HfO2/SiO2 on strained Si0.75Ge0.25(001) lattice-matched in plane to Si, added Sb atom (bonded to 2 Ge at 2.59 to 2.60 Å and 1 Si at 2.63 Å; 0.2 Å into the Si0.75Ge0.25 from the Si0.75Ge0.25/SiO2 interface at the channel's lower face) at a Si dangling bond (backed by two Ge and one Si) with Sb in place of the Si (charge 0; 0.2 Å into the Si0.75Ge0.25 from the Si0.75Ge0.25/SiO2 interface at the channel's lower face) in a stack / PBEsol ΔSCF on HSE06 geometries (remark: atoms' shifts narrowly missed their lab check; one small model of the interface; the alloy is an ordered stand-in) / Sb 3d binding energy measured from the Si0.75Ge0.25 valence-band maximum minus that of gaseous SbH3 measured from the vacuum level -7.67 eV